First-principles data

HISS gives a Si vacancy near the SiO2/4H-SiC(11-20) interface (5.3 Å inside the 4H-SiC as measured from interface 1, site with 4 bonds to C) (remark: one site in one model; one charge is only metastable; the same calculation in HSE06 missed its lab check) a transition level above valence band of 4H-SiC (-3/-4) of 3.77 eV.